Calculated properties

When Sc4Ge2Sb in I-42d, tetragonal is calculated with r2SCAN meta-GGA (remark: metallic, and in good metals electrons carry most of the heat), the B/G ratio is 1.79, the speed of longitudinal sound waves is 5.36 km/s, the transverse speed of sound is 3.03 km/s, the Debye-averaged speed of sound is 3.37 km/s, the TD is 362 K and the minimum lattice thermal conductivity κ_min is 0.83 W/mK.
We ran r2SCAN meta-GGA on YCo2RuC in P4/mmm, tetragonal (remark: metallic, and in good metals electrons carry most of the heat) and found that its B/G ratio is 1.92, its speed of longitudinal sound waves is 5.93 km/s, its transverse speed of sound is 3.29 km/s, its Debye-averaged speed of sound is 3.66 km/s, its TD is 465 K and its minimum lattice thermal conductivity κ_min is 1.3 W/mK.
When Sc2AlGeC in P4/mmm, tetragonal is calculated with r2SCAN meta-GGA (remark: metallic, and in good metals electrons carry most of the heat), the B/G ratio is 1.67, the speed of longitudinal sound waves is 7.09 km/s, the transverse speed of sound is 4.09 km/s, the Debye-averaged speed of sound is 4.54 km/s, the TD is 537 K and the minimum lattice thermal conductivity κ_min is 1.3 W/mK.
When VAlGe in Fdd2, orthorhombic is calculated with r2SCAN meta-GGA (remark: metallic, and in good metals electrons carry most of the heat), the B/G ratio is 1.25, the speed of longitudinal sound waves is 6.55 km/s, the transverse speed of sound is 4.07 km/s, the Debye-averaged speed of sound is 4.49 km/s, the TD is 548 K and the minimum lattice thermal conductivity κ_min is 1.4 W/mK.
We ran r2SCAN meta-GGA on Ca8CuSn2 in C2/m, monoclinic (remark: metallic, and in good metals electrons carry most of the heat) and found that its B/G ratio is 1.64, its speed of longitudinal sound waves is 4.10 km/s, its transverse speed of sound is 2.38 km/s, its Debye-averaged speed of sound is 2.64 km/s, its TD is 248 K and its minimum lattice thermal conductivity κ_min is 0.49 W/mK.
When YHfRu2 in P4/mmm, tetragonal is calculated with r2SCAN meta-GGA (remark: metallic, and in good metals electrons carry most of the heat), the B/G ratio is 2.10, the speed of longitudinal sound waves is 4.90 km/s, the transverse speed of sound is 2.65 km/s, the Debye-averaged speed of sound is 2.95 km/s, the TD is 335 K and the minimum lattice thermal conductivity κ_min is 0.82 W/mK.
We ran r2SCAN meta-GGA on NbFeGa in Imma, orthorhombic (remark: metallic, and in good metals electrons carry most of the heat) and found that its B/G ratio is 1.54, its speed of longitudinal sound waves is 6.01 km/s, its transverse speed of sound is 3.54 km/s, its Debye-averaged speed of sound is 3.93 km/s, its TD is 480 K and its minimum lattice thermal conductivity κ_min is 1.2 W/mK.
We ran r2SCAN meta-GGA on CaMg9Ag3 in C2/m, monoclinic (remark: metallic, and in good metals electrons carry most of the heat) and found that its B/G ratio is 2.15, its speed of longitudinal sound waves is 4.76 km/s, its transverse speed of sound is 2.55 km/s, its Debye-averaged speed of sound is 2.85 km/s, its TD is 304 K and its minimum lattice thermal conductivity κ_min is 0.71 W/mK.